Calculated properties

| Formula | System | Functional | Remark | Energy of the initial state with respect to the neutral dangling bond plus free H2 [eV] | Energy at the top of the minimum-energy path relative to the unreacted neutral dangling bond and isolated H2 [eV] | Formation energy of the final state from the neutral dangling bond and gas-phase H2 [eV] | Reaction energy from isolated reactants to isolated products [eV] |
|---|---|---|---|---|---|---|---|
| a Si dangling bond (backed by two Si and one O) near the interface of La-doped HfO2/SiO2 on Si(001) | 0.4 Å into the Si from interface 4, the lower (001) face of Si against SiO2, total charge 0, reaction: Si• + H2 → Si-H + H | HSE06 | one path at one site in one model; the released atom ends up bonded, not free; this method missed its lab check | 0.00 | 1.05 | -0.52 | 0.88 |
| threefold-coordinated Ga atom with one dangling bond and three N neighbours, near the interface between Al2O3 and Al0.25Ga0.75N(0001) | 0.9 Å into the Al0.25Ga0.75N from interface 1, the Ga face, (0001), of Al0.25Ga0.75N against Al2O3, total charge 0, reaction: Ga• + H2 → Ga-H + H | r²SCAN+rVV10 | one path at one site in one model; not checked against measurements | 0.74 | 1.36 | 1.29 | 1.37 |